First-principles data

Calculations on the (001) surface of SrCa6Ag2 in C2/m (ending in Sr over Ca) with r2SCAN yield a workfunction of 2.59 eV.
Calculations on the (11-20) surface of ErRhSn in P-62m (ending in Sn over 2 Er) with r2SCAN yield a workfunction of 3.61 eV.
With r2SCAN, we obtain for the (110) facet of Ge1 Mo1 O4 in I4$_{1}$md (top layer a half-occupied layer of O, then a half-occupied layer of O and GeMo) a workfunction of 5.43 eV.
With r2SCAN, we obtain for the (001) facet of Co6 Fe1 Mn1 in Amm2 (top layer FeCo$_{3}$, then MnCo$_{3}$) a workfunction of 4.88 eV.
With r2SCAN, we obtain for the (001) facet of C2 Cr3 Mo2 in C2/m (top layer Cr, then Mo) a workfunction of 4.28 eV.
Calculations on the (031) facet of Co1 Er6 Te2 in Amm2 (top layer Er, then 2 Er) with r2SCAN+rVV10 yield a workfunction of 3.39 eV.
Calculations on the (111) facet of C2 Co1 Lu1 in Amm2 (top layer C, then C and Lu) with r2SCAN yield a workfunction of 4.01 eV.
Calculations on the (20-1) facet of C1 Co1 Mn1 Si2 Y2 in Cm (top layer Si, then Co) with r2SCAN yield a workfunction of 4.70 eV.
Calculations on the (0001) facet of In1 Mg2 Sc3 in P-3m1 (top layer a half-occupied layer of Mg, then Sc) with r2SCAN yield a workfunction of 3.33 eV.
With r2SCAN, we obtain for the (001) surface of V4MoFe in P4/mmm (ending in V over V and Mo) a workfunction of 3.39 eV.
Calculations on the (111) facet of Co1 Ir1 Mg1 Ta1 in F-43m (top layer a half-occupied layer of Co, then Mg) with r2SCAN yield a workfunction of 3.50 eV.
Calculations on the (001) surface of La2RuPd3Ge4 in P-4m2 (ending in La over Ge) with r2SCAN yield a workfunction of 2.12 eV.
Calculations on the (111) facet of In1 Ir1 Y4 in F-43m (top layer 3 Y, then IrIn$_{3}$) with r2SCAN yield a workfunction of 3.44 eV.
With r2SCAN, we obtain for the (100) facet of Ho5 Mg24 in I-43m (top layer 2 Mg, then 4 Mg) a workfunction of 3.38 eV.
With r2SCAN, we obtain for the (001) surface of CePdGa6 in P4/mmm (ending in half a plane of Ce over Ga) a workfunction of 3.44 eV.
With r2SCAN, we obtain for the (01-12) facet of Mn4 O8 Zn1 in R-3m (top layer O, then Mn$_{2}$O$_{2}$) a workfunction of 5.91 eV.